DFT results

Q: What does DFT-r2SCAN give for V<sub>3</sub>Ni<sub>4</sub>Si<sub>4</sub> (space group Immm, No. 71)?
A: The net magnetic moment is 0.00 μB per atom.

Task: estimate the DFT-r2SCAN result for Ti<sub>2</sub>Fe<sub>2</sub>RhIrGa<sub>2</sub> (space group P-4m2, No. 115).
Answer: net magnetic moment 0.00 μB per atom

Q: What does DFT-r2SCAN give for Mg<sub>2</sub>Sc<sub>3</sub>TiS<sub>8</sub> (space group R-3m, No. 166)?
A: The net magnetic moment is 0.07 μB per atom.

Task: estimate the r²SCAN+U+rVV10 result for Ag<sub>6</sub>MnBr<sub>12</sub> (space group R-3, No. 148).
Answer: net magnetic moment 0.20 μB per atom